DFT results

## hexagonal Ag₃La₂SrZn₃ [P6̄2m]
GGA-PBEsol results
ΔHf: -0.27 eV/atom